| compound | space group | functional | remark | energy of mixing from NiSi2 and PdSi2 in the Fm-3m structure [meV/atom] |
|---|---|---|---|---|
| NiPdSi₄ | P4/mmm | OFR2 | doubtful: the cell and its end members may not have kept one structure | 14.12 |